Computed values

With r2SCAN meta-GGA, we obtain for one impact of a neutral 25 eV Kr atom on amorphous SiO2 with 1.4 free OH per nm² (incident along the normal, on a line that passes 0.34 Å from O 0.6 Å below the top and 1.46 Å from Si 1.2 Å below the top, slab at 0 K) (remark: not checked against measurements; a longer run might end differently; one trajectory, not a mean; a learned potential made the glass; too near zero to tell its sign) a net reaction energy of the Kr impact, relaxed slab with Kr and all ejecta at rest, against the untouched slab and free projectile of -0.10 eV.
With RPBE on r²SCAN geometries, we obtain for one impact of a neutral 5 eV O atom on rearranged amorphous Si3N4 with F and NH (incident along the surface normal, aim point 0.1 Å from the topmost Si, trajectory 0.69 Å from F (0.6 Å above the top) and 0.10 Å from Si (0.8 Å below the top), T = 0 K) (remark: not checked against measurements; one trajectory, not a mean; a learned potential made the glass) a net reaction energy of the O impact, relaxed slab with O and all ejecta at rest, against the untouched slab and free projectile of -2.51 eV.
With r²SCAN+rVV10 on r²SCAN geometries, we obtain for one impact of a neutral 25 eV C atom on clean Si(100) (p(2×2), buckled dimers) (normally incident on a substrate at 0 K, aimed 0.1 Å off the outermost silicon atom, along a line 0.10 Å from top-layer silicon and 1.82 Å from silicon 1.4 Å beneath the top) (remark: not checked against measurements; not converged with the k-mesh; one trajectory, not a mean) an energy of the relaxed post-impact slab and all outgoing species at rest, relative to the initial slab plus the isolated projectile of 4.73 eV.
Calculations on one impact of a neutral 35 eV Ar atom on reconstructed F-terminated amorphous Al2O3 (normal incidence, b(F) = 1.32 Å and b(Al) = 1.45 Å, with F 0.7 Å above and Al 0.5 Å below the top, Ts = 0 K) with r²SCAN+rVV10 on r²SCAN geometries (remark: not checked against measurements; one trajectory, not a mean; a learned potential made the glass) yield an energy of the relaxed post-impact slab and all outgoing species at rest, relative to the initial slab plus the isolated projectile of 0.63 eV.
With r²SCAN+rVV10 on r²SCAN geometries, we obtain for one impact of a neutral 75 eV Ar atom on pristine W(110) (normal incidence, aimed at a point 0.1 Å from the middle of the widest gap between the top atoms, trajectory passing 1.57 Å and 1.73 Å from two topmost W atoms, slab at 0 K) (remark: not checked against measurements; an atom ended towards the impact's periodic image; a longer run might end differently; one trajectory, not a mean) an energy of the relaxed post-impact slab and all outgoing species at rest, relative to the initial slab plus the isolated projectile of 3.66 eV.
With PBEsol on r²SCAN geometries, we obtain for one impact of a neutral 25 eV Ar atom on hydroxylated m-HfO2 (001) with bridging OH at 7.6 per nm² (incident along the normal, aimed at a point 0.1 Å from the highest Hf atom, on a line that passes 1.83 Å from O at the top and 1.78 Å from O 0.3 Å below the top, slab at 0 K) (remark: not checked against measurements; one trajectory, not a mean; too near zero to tell its sign) an energy of the relaxed post-impact slab and all outgoing species at rest, relative to the initial slab plus the isolated projectile of 0.05 eV.
With RPBE on r²SCAN geometries, we obtain for one impact of a neutral 35 eV Ar atom on monolayer of WSe2 (incident along the normal, on a line that passes 0.51 Å from Se at the top and 1.48 Å from W 1.7 Å below the top, slab at 0 K) (remark: not checked against measurements; a longer run might end differently; one trajectory, not a mean) an energy of the relaxed post-impact slab and all outgoing species at rest, relative to the initial slab plus the isolated projectile of 4.53 eV.
Calculations on one impact of a neutral 25 eV Ar atom on initially bare TiN(100), after adding 8.4 Cl per nm² (normal incidence, b(Cl) = 1.36 Å and b(N) = 1.01 Å, with Cl 2.2 Å above and N 0.3 Å below the top, Ts = 0 K) with r2SCAN meta-GGA (remark: not checked against measurements; one trajectory, not a mean) yield an energy of the relaxed post-impact slab and all outgoing species at rest, relative to the initial slab plus the isolated projectile of 0.91 eV.